rock-salt LiCl (Fm-3m); DFT (r2SCAN); εs: 12 [lab value: static permittivity = 11.95]